HfZrO4 (space group Pm); WC; calculated band gap 3.6 eV
MgSn3O4 (space group I4mm), +3.6% shear strain between [110] and [001]; HSE06 hybrid DFT; calculated band gap 1.5 eV
BaCdSr2Te4 (space group P2/m); optB88-vdW; calculated band gap 0.6 eV
NbSe8Sn2Ti (space group P3m1), biaxial ε∥ = -2%, (0001) plane; r2SCAN+rVV10; calculated band gap 0.0 eV
Ge4Sn2S3Te3 (space group P3m1); evGW@r2SCAN; calculated band gap 0.2 eV
Mo3Nb2Ti4 (space group P-3m1); AM05; calculated band gap 0.0 eV
Cu2MnS3SeSi (space group Cm), pressure: 7.5 GPa; r2SCAN0; calculated band gap 3.3 eV
Bi2O6Pb (space group P-31m); WC; calculated band gap 0.4 eV [experiment: optical gap 1.92 eV (PbSb2O6 type, diffuse reflectance)]